Computed values

cubic Y2O3 (Ia-3), Ca on Y's site next to N on O's site, charge -1, spin 1/2, on the Y site with 6 O at a mean 2.28 Å, about C1 symmetry, nucleus: O with 3 Y at 2.23 to 2.29 Å and 1 Ca at 2.31 Å, 3.03 Å from the atom with the most spin by r2SCAN on HSE06 geometries → nuclear quadrupole coupling constant of ¹⁷O -0.42 MHz, N↑ − N↓ in the atom's Voronoi cell 0.018 electrons
monoclinic HfO2(001) between Ti3AlC(001) electrodes, added C atom (bonded to 2 Al at 2.04 to 2.05 Å, 3 Ti at 2.16 to 2.33 Å and 1 Hf at 2.60 Å; 0.5 Å outside the electrode's outer plane) at interstitial C (0.5 Å outside the electrode's outer plane) in a stack by LAK ΔSCF on r2SCAN geometries (remark: atoms' shifts narrowly missed their lab check; one small model of the interface; the stack's own moments are left out) → C 1s BE (vs. EF, calibrated to one measured line) 282.52 eV, C 1s binding energy shift with respect to the average peak position within the electrode without the defect 0.52 eV
reaction Ru(CH2CHCHCH2)(PhEt)* → Ru(cyclo[C(CHCH3)CHCHCHCHCH])(CH2CHCHCH2)* + H* on Ru(0001), PhEt: ethylbenzene by rev-vdW-DF2 (remark: this method puts whole depositions too far uphill; a bond is so stretched that an adsorbate may be little more than its pieces; an adsorbate's ring lies on the surface, and has nearly left its metal) → ΔEr (each adsorbed species calculated separately) -1.08 eV
bare GaN(10-10), ordered monolayer of the carboxylic acid C12H24O3 (R-COOH → RCOO* + H*, R = 11-hydroxyundecyl, H* on a surface anion), 4.06 molecules per nm², 2 per cell by rev-vdW-DF2 (remark: not checked against measurements) → ΔE_rxn per molecule (vs uncoated surface + gas, negative if favourable) -3.98 eV, areal reaction energy ΔE/A (uncoated surface and gas as reference, ΔE < 0 favorable) -16.1 eV/nm²
Ti solute atom in the Σ9 (114)/[1-10] symmetric tilt GB of face-centred cubic Ir, areal solute density 1/1.25 nm⁻² by DFT-r2SCAN (remark: not checked against measurements; the parted cell's thin grains changed as it relaxed) → free-surface segregation energy, ΔE_seg^FS, relative to substitutional solute in bulk Ir, with the solute where cleavage leaves it (negative = segregation favored) 0.08 eV
GaEt3 adsorbed on bare monoclinic HfO2(001), coverage 0.95 per nm², intact by r2SCAN+rVV10 (remark: the surface is metastable, as it has a lower form) → E_def(surface) 0.46 eV, adsorbate distortion energy 0.86 eV, adsorbate-slab interaction energy, excluding deformation energies -3.25 eV, nonlocal dispersion contribution to the adsorption energy -0.66 eV
substitutional P on the Si site near the Si(001) surface covered with HfO2, depth 8.5 Å in the Si, upper (001) face against HfO2, interface 1 by TASK (remark: one site in one model; shallow levels aren't counted) → charge state of lowest formation energy over the whole Si band gap 1 e
near-interface V_O for SiO2 on polar 4H-SiC faces, model 3, 1.9 Å into the amorphous SiO2 from interface 1, the Si face, (0001), of 4H-SiC against SiO2, total charge 0, reaction: Si-Si + H2 → Si-H + H-Si by r2SCAN+rVV10 (remark: one path at one site in one model; not checked against measurements) → Ea,rev 2.59 eV
monoclinic Ga2O3, Fe_Ga-Ge_Ga, charge +1, spin 5/2, on the Ga site with 4 O at a mean 1.84 Å and the Ga site with 6 O at a mean 2.00 Å, about C1 symmetry, nucleus: O with 2 Ga at 1.84 to 1.93 Å and 1 Fe at 1.95 Å, 1.95 Å from the atom with the most spin by DFT-HSE06 → p-orbital spin population in the atom's PAW sphere 0.106 electrons
4H-SiC, Cl_C-Sc_Si, 4H polytype, charge -1, spin 1/2, on the hexagonal site of C and the quasi-cubic site of Si, about C1 symmetry, nucleus: Si with 4 C at 1.88 to 1.89 Å and 1 Si at 2.63 Å, 2.63 Å from the atom with the most spin by DD-PBE0 on HSE06 geometries (remark: rough, as it's sensitive to the k-mesh; the isotropic part lacks core polarization) → isotropic ²⁹Si hyperfine parameter A_iso -43.6 MHz, anisotropic HF interaction constant b for ²⁹Si (defined by A∥ = a + 2b) -1.52 MHz
hexagonal BN, C_B-V_B, defect charge -2, point-group symmetry C1, measured lattice constants by DFT-PBEsol → defect bond length d_C-N (shortest) 1.284 Å
amorphous Ga-Zn oxide (Ga:Zn = 1:1), O atom (bonded to 3 Ga at 1.83 to 2.03 Å), defect-free, quenched sample 3 by LAK on r2SCAN geometries (remark: such values missed their lab check; a learned potential made the glass) → ¹⁷O C_Q 4.60 MHz